Simulation summary

Calculations on the divacancy in carbon (Fd-3m) (ground-state structure at each charge state q) with HSE yield a lowest eigenvalue of the elastic dipole tensor in charge state -2, with the Fermi level at the VBM (positive for lattice expansion) of -2.6 eV, an intermediate principal value of the elastic dipole tensor (positive = expansive) for charge state -2, Fermi level at the VBM of 1.0 eV and a largest principal value of the elastic dipole tensor in charge state -2 with the Fermi level at the VBM (positive for lattice expansion) of 1.0 eV. Calculations on the polar Pca2₁ phase of HfO2 with 6.25 cat.% Sc and 6.25 cat.% Ta (cell and ions relaxed to zero stress, single Hf28Sc2Ta2O64 SQS cell, single-domain state, 1 along the long axis, 3 along P measured from the fluorite phase) with r²SCAN+rVV10 (remark: not checked against measurements) yield a stiffness matrix element C11 of 402 GPa, a stiffness matrix element C22 of 414 GPa, a stiffness matrix element C33 of 404 GPa, a stiffness matrix element C23 of 133 GPa, a stiffness matrix element C13 of 116 GPa and a stiffness matrix element C12 of 154 GPa. With r²SCAN+rVV10, we obtain for polar orthorhombic (Pca21) Hf0.5Zr0.5O2 with Ga on 6.25% of the cation sites and compensating vacancies on 1.56% of the O sites ((001) film at -1% biaxial strain, one quasi-random Hf15Zr15Ga2O63 cell) an average Born effective charge of Ga of 3.51 e, an average Born effective charge of Hf of 5.21 e, an average Born effective charge of Zr of 5.30 e and an average Born effective charge of O of -2.61 e. With r²SCAN-D4//PBE0-D3(BJ), we obtain for the gas-phase reaction [MgH2]2 → 2 MgH2 (remark: not checked against measurements) an enthalpy of dissociation at 298 K of 137.4 kJ mol⁻¹. Calculations on the Cl-loss channel forming SnCl(CO)⁻ in DEA to gaseous SnCl2(CO) with ωB97M-V//ωB97X-D3(BJ) (remark: not checked against measurements) yield a thermodynamic threshold (T = 0 K) of 2.59 eV. With optB88-vdW//rev-vdW-DF2, we obtain for CH3NCH2 adsorbed on Ni-terminated δ-Ni2Si(100) (axes b < a < c) (remark: the same calculation in rev-vdW-DF2 missed its lab check) a binding energy to the surface (negative if bound) of -1.52 eV and a formation energy relative to CH4(g), NH3(g) and H2(g) of 1.53 eV. Calculations on H2 adsorbed on amorphous Si3N4 with 4.3 NH2 and 4.3 NH per nm², carrying the product of N-H* + Ru(C6H6)(chd) → N-Ru(C6H6)(chd·H)* (1.16 nm² cell) with r²SCAN+rVV10 (remark: one patch of a glass that a learned potential made; the precursor's own reaction is doubtful; the slab has a lower form) yield a shortest H–N distance between the molecule and the surface (H in the molecule, N in the surface) of 2.68 Å and a q_Bader of the adsorbed molecule of -0.01 e. With HSE, we obtain for interstitial Co in diamond cubic Si (Fd-3m) (charge +1, spin 1, about Td symmetry, nucleus: Si with 4 Si at 2.35 to 2.36 Å, 4.73 Å from the atom with the most spin, mean of 4 alike) a Voronoi spin population of the atom of -0.001 electrons. Calculations on formation of adsorbed H2 from IrH* and H*, leaving Ir*, on Al/Ir-terminated IrAl(110) with harmonic transition-state theory on rev-vdW-DF2 (remark: this method missed its lab check on barriers; no saddle was found on the path) yield a log10(kf/s⁻¹) at 200 °C, per site at unit coverages of 3.9, a log10(kf/s⁻¹) at 300 °C, per site at unit coverages of 6.1, a log10(kf/s⁻¹) at 400 °C, per site at unit coverages of 7.6 and a log₁₀(k_−1/s⁻¹), reverse step, per site with θ = 1 for each reacting adsorbate, T = 300 °C of 13.1. Calculations on the reaction Mo(N(CH3)2)(NH2)* + H* → Mo(NH2)* + HN(CH3)2* on Mo/N-terminated β-Mo2N(001) with harmonic transition-state theory on RPBE//rev-vdW-DF2 (remark: the saddle is only one stage's, and another may be higher; DFT didn't follow the whole path) yield a log10(kf/s⁻¹) at 200 °C, per site at unit coverages of -4.6, a log10(kf/s⁻¹) at 300 °C, per site at unit coverages of -1.4, a log10(kf/s⁻¹) at 400 °C, per site at unit coverages of 0.9 and a log₁₀(k_−1/s⁻¹), reverse step, per site with θ = 1 for each reacting adsorbate, T = 300 °C of 8.2. Calculations on B trapped at a vacancy of N in tantalum(III) nitride (P-6m2) (B adjacent to 6 Ta, counting the cost of creating the vacancy, α-rhombohedral boron as B source, pure N as sink for the removed atom) with r²SCAN (remark: not checked against measurements) yield a solution energy without ZPE correction of 3.00 eV. With a collision-limit estimate on r²SCAN-D4//PBE0-D3(BJ), we obtain for the gas-phase reaction BI → B + I (remark: not checked against measurements) a log₁₀ of the upper-bound high-pressure-limit rate coefficient in s⁻¹ at 200 °C of -21.5, a log₁₀ of the upper-bound high-pressure-limit rate coefficient in s⁻¹ at 300 °C of -15.0 and a log₁₀ of the upper-bound high-pressure-limit rate coefficient in s⁻¹ at 400 °C of -10.5. With optB88-vdW//rev-vdW-DF2, we obtain for C6H6 on Si-terminated tetragonal MoSi2(112) with 16.9 preadsorbed Si atoms/nm² (simulation cell of 1.24 nm² in the surface plane) (remark: the same calculation in rev-vdW-DF2 missed its lab check on clean surfaces; the surface itself rearranges; the layer rearranges into a lower form than its reference; the layer has a lower arrangement that the search missed) a binding energy to the surface (negative if bound) of -0.84 eV and a ΔE_ads relative to the clean surface (positive = weaker adsorption) of 0.03 eV. With HSE, we obtain for Fe at an interstitial site in monoclinic gallium sesquioxide a r_min(Fe–O), charge state q = +4 of 1.86 Å, a r_min(Fe–O), charge state q = +3 of 1.85 Å, a r_min(Fe–O), charge state q = +2 of 1.78 Å and a r_min(Fe–O), charge state q = +1 of 1.82 Å. With rev-vdW-DF2//r²SCAN+rVV10, we obtain for the etch step (*Si)SiCl3 + *Ge-Cl → *Si-*Ge + SiCl4(g), where the two that stay were already bonded before the step (SiCl4 leaving, with a neighbour's Cl; once the site has reacted with 2 HCl) on Si0.5Ge0.5(100)-(2×1), with one Cl on each dimer atom (1.22 nm² cell) (remark: r2SCAN+rVV10 missed its lab check on barriers; includes the strain of a crowded layer; one random arrangement of the alloy) a barrier height of 1.06 eV and a reverse activation energy from the adsorbed products of 0.91 eV. Calculations on Ruddlesden-Popper Sr4Ti3O10 with 1 Hf for Ti in 2 formula units (stress-free, space group C2/m, the ideal Ruddlesden-Popper cell's axes a ≤ b) with LDA (remark: not checked against measurements) yield a unit-cell dimension a of 3.868 Å, a lattice parameter b of 3.868 Å, a c-axis length of 28.063 Å, a Vf.u. of 209.91 Å^3 and an average cation–anion–cation bond angle between linked octahedra of 172.3 deg. With HSE06-D3(BJ)//r²SCAN+rVV10, we obtain for the reaction Sn* + 4 F* + 2 Hhfac(g) → Sn vacancy + SnF2(hfac)2(g) + 2 HF(g) at a top Sn atom (originally bonded to 5 O and 1 F) on fluorinated rutile SnO2(110), with 9.3 F per nm² (1.29 nm² cell) (remark: r2SCAN+rVV10 missed its lab check on which materials etch; sensitive to the slab's thickness) an energy of the overall reaction per atom removed of 5.06 eV. Calculations on BuOH adsorbed on amorphous SiO2 with 2.1 OSiMe3 and 2.1 OH per nm² (not dissociated, surface concentration 0.69E14 cm-2) with r²SCAN+rVV10 (remark: not checked against measurements; distant slab atoms move, so it may depend on the cell's size; one small patch, and a learned potential made the glass; the surface is metastable, as it has a lower form) yield a ΔE_ads (negative means binding) of -0.93 eV. Calculations on the A step (close-packed, with a square microfacet) on the (111) surface of iridium (Fm-3m) (single-layer height, without reconstruction) with GGA-PBEsol (remark: not checked against measurements; not resolved from the numerical error) yield a prefactor A of the repulsive energy per unit length A/w² between steps a distance w apart of 262 meV Å. With ωB97X-D3(BJ), we obtain for gaseous TaO(NH2)3⁺ (doublet, cation of: triamidooxotantalum) a distance between Ta and O of 1.698 Å, a smallest tantalum–nitrogen internuclear separation (central atom to ligand) of 1.962 Å, a longest center-to-ligand Ta–N distance of 2.180 Å, a smallest ∠(N–Ta–N) of 106 deg, a θ_max(N–Ta–N) of 119 deg and a smallest N–Ta–O valence angle of 102 deg. Calculations on ferroelectric orthorhombic (Pca2_1) ZrO2 with 3.12% uncompensated oxygen vacancies (per O site) ((001)-oriented film, +2% biaxial strain, Zr32O62 supercell) with LDA (remark: not checked against measurements) yield a calculated energy band gap (counting any defect levels) of 1.20 eV. With LAK, we obtain for PtHg (P4/mmm) (r2SCAN structure) an average Fermi velocity of 12.4 ×10⁵ m/s. Calculations on N on S's site beside N on S's site in the same plane in free-standing monolayer 2H-MoS2 with r²SCAN+rVV10 + SOC (remark: such values missed their lab check) yield a (−/2−) charge transition level above the VBM of 1.98 eV, a (−/2−) charge transition level below the CBM of -0.25 eV and a vacuum-referenced (-1/-2) charge transition level of -4.15 eV. With rev-vdW-DF2//r²SCAN+rVV10, we obtain for the reaction C2H5* + H* → C2H6(g) (recombinative desorption) at an adatom and the nearest rest atom (N-C2H5 and Ga-H) on otherwise H-terminated GaN(0001)-(2×2) with N adatoms (1.05 nm² slab cell) (remark: not checked against measurements; the reference surface relaxed to a lower form) a reaction energy to the separated products of 2.07 eV, an energy of reaction to the adsorbed products (desorption not included) of 1.72 eV and a desorption energy of the gas-phase product of 0.35 eV.